formula; space group; theory; lowest ω_opt(Γ) (< 0 if imaginary) [cm⁻¹]
W2Mo3; R-3m, rhombohedral; PBEsol; 161.0